Computed values

crystal; case; method; remark; result
gaseous HCHO; name: formaldehyde; binary-encounter-Bethe (BEB) theory on Hartree-Fock orbitals with an ωB97M-V threshold; -; maximum total ionisation cross section by electron impact 3.83 Å²
gaseous CrOCl; name: chlorooxochromium; binary-encounter-Bethe (BEB) theory on Hartree-Fock orbitals with an ωB97M-V threshold; "not checked against measurements; its ionization threshold is unsure; Hartree-Fock's electronic state may differ from DFT's"; "maximum total ionisation cross section by electron impact 7.41 Å²; position of the maximum in the electron ionisation cross-section 84 eV"